DFT results

[DFT-PBEsol] ZnCdMg4S6 in P2/m: aggregate shear-wave velocity V_S = 3.594 km s⁻¹, elastic Debye temperature θ_D = 457.3 K
[PET-MAD-S 1.6 (machine-learned potential)] Bi6In3Ca2Sr in C2/m: aggregate shear-wave velocity V_S = 1.138 km s⁻¹, elastic Debye temperature θ_D = 122.5 K
[DFT-HSE06] ScAgSiSn in Pmmm: aggregate shear-wave velocity V_S = 2.138 km s⁻¹, elastic Debye temperature θ_D = 267.1 K
[PET-OMAD-S (machine-learned potential)] PbSnCa4Te6 in C2/m: aggregate shear-wave velocity V_S = 2.073 km s⁻¹, elastic Debye temperature θ_D = 216.3 K
[DFT-HSE06] BiNiSc2 in Amm2: aggregate shear-wave velocity V_S = 2.595 km s⁻¹, elastic Debye temperature θ_D = 311.3 K
[DFT-PBEsol] Ga2Al2BP5 in R3m: aggregate shear-wave velocity V_S = 4.055 km s⁻¹, elastic Debye temperature θ_D = 507.1 K
[HSE12] Au2Ag4NaRbS4 in C2/m: aggregate shear-wave velocity V_S = 0.805 km s⁻¹, elastic Debye temperature θ_D = 87.39 K
[EAM (force field)] AuAgCu10 in C2/m: aggregate shear-wave velocity V_S = 1.429 km s⁻¹, elastic Debye temperature θ_D = 205.8 K
[HSE06+D3(BJ)] BaSeSO6 in R3: aggregate shear-wave velocity V_S = 1.098 km s⁻¹, elastic Debye temperature θ_D = 131.6 K
[PET-MAD-S 1.6 (machine-learned potential)] BeZnPb2SbPAs2 in P1: aggregate shear-wave velocity V_S = 2.110 km s⁻¹, elastic Debye temperature θ_D = 237.3 K
[DFT-HSE06] YAuSe2 in C2/m: aggregate shear-wave velocity V_S = 1.299 km s⁻¹, elastic Debye temperature θ_D = 140.1 K
[PET-OMat-S (machine-learned potential)] ZrPd6Pt2 in Immm: aggregate shear-wave velocity V_S = 2.168 km s⁻¹, elastic Debye temperature θ_D = 289.0 K
[DFT-r2SCAN] Y2S2Se in Immm: aggregate shear-wave velocity V_S = 2.699 km s⁻¹, elastic Debye temperature θ_D = 296.3 K
[DFT-PBEsol] Al4AsP3 in P3m1: aggregate shear-wave velocity V_S = 3.951 km s⁻¹, elastic Debye temperature θ_D = 474.7 K
[MACE-MPA-0 (machine-learned potential)] RbCsSiH6 in F-43m: aggregate shear-wave velocity V_S = 1.062 km s⁻¹, elastic Debye temperature θ_D = 140.6 K
[SevenNet-0 (machine-learned potential)] K3CsH4O4 in P1: aggregate shear-wave velocity V_S = 1.886 km s⁻¹, elastic Debye temperature θ_D = 250.1 K
[HSE12s] Mg2Sb3As in C2: aggregate shear-wave velocity V_S = 1.921 km s⁻¹, elastic Debye temperature θ_D = 207.2 K
[DFT-PBEsol] ZnCaLi2Rb2Se4 in C222: aggregate shear-wave velocity V_S = 1.639 km s⁻¹, elastic Debye temperature θ_D = 182.0 K
[DFT-PBEsol] CdTa2O6 in Imm2: aggregate shear-wave velocity V_S = 3.227 km s⁻¹, elastic Debye temperature θ_D = 458.6 K
[DFT-PBEsol] Cu4Cs4Te3Se in Cm: aggregate shear-wave velocity V_S = 1.074 km s⁻¹, elastic Debye temperature θ_D = 105.6 K
[MACE-MPA-0 (machine-learned potential)] BaSrCd4Ag2Zn2 in Amm2: aggregate shear-wave velocity V_S = 1.429 km s⁻¹, elastic Debye temperature θ_D = 161.5 K
[DFT-PBEsol] InSiP in R3m: aggregate shear-wave velocity V_S = 3.098 km s⁻¹, elastic Debye temperature θ_D = 358.6 K
[DFT-PBEsol] GeSi5 in Imm2: aggregate shear-wave velocity V_S = 4.568 km s⁻¹, elastic Debye temperature θ_D = 550.6 K
[DFT-PBEsol] CrB-type NiHf: aggregate shear-wave velocity V_S = 1.659 km s⁻¹, elastic Debye temperature θ_D = 223.7 K
[PET-OMAD-S (machine-learned potential)] Ga6N2SbAs3 in P1: aggregate shear-wave velocity V_S = 2.860 km s⁻¹, elastic Debye temperature θ_D = 354.8 K
[DFT-PBEsol] Ni2Co3Ru in P3m1: aggregate shear-wave velocity V_S = 3.416 km s⁻¹, elastic Debye temperature θ_D = 510.5 K
[DFT-HSE06] InAlNi8Sc2 in Immm: aggregate shear-wave velocity V_S = 2.963 km s⁻¹, elastic Debye temperature θ_D = 412.2 K
[DFT-PBEsol] Hg2CdMgTe4 in P-42m: aggregate shear-wave velocity V_S = 1.444 km s⁻¹, elastic Debye temperature θ_D = 149.0 K
[HISS] InGaSe2 in P21/m: aggregate shear-wave velocity V_S = 1.261 km s⁻¹, elastic Debye temperature θ_D = 132.3 K
[DFT-HSE06] MnBaSb in P4/nmm (remark: not the ground state): aggregate shear-wave velocity V_S = 1.845 km s⁻¹, elastic Debye temperature θ_D = 195.3 K
[DFT-PBEsol] Cd2Zn2SeTe3 in Amm2: aggregate shear-wave velocity V_S = 1.791 km s⁻¹, elastic Debye temperature θ_D = 193.6 K
[DFT-PBEsol] ScLaRb2S4 in P2/m: aggregate shear-wave velocity V_S = 2.650 km s⁻¹, elastic Debye temperature θ_D = 293.3 K